{"compound": "GaN", "system": "complex of a Mn-for-Ga substitution and a B-for-Ga substitution (Mn_{Ga}–B_{Ga}), charge 0, spin 2, about C1 symmetry, nucleus: Ga with 4 N at 1.93 to 1.96 Å, 3.28 Å from the atom with the most spin", "method": "PBEsol on HSE06 geometries", "e²qQ/h for ⁶⁹Ga [MHz]": 1.75, "net spin within the atom's Voronoi cell [electrons]": 0.014}